Simulation summary

m-hafnium(IV) oxide, point defect Y_Hf, direction-averaged, q = -1, n_def = 1e20 cm⁻³, carrier-phonon scattering not included by r²SCAN + T-matrix and Boltzmann transport (remark: this method missed its lab check on dopants that give free carriers; the defect's scattering is probably a little low; the host's anharmonic force constants fit less well than usual) → κph at 300 K for a 20 nm phonon-boundary scattering length 5.09 W/(m K), κph at 300 K for a 100 nm phonon-boundary scattering length 7.88 W/(m K), κph at 300 K for a 1000 nm phonon-boundary scattering length 10.9 W/(m K)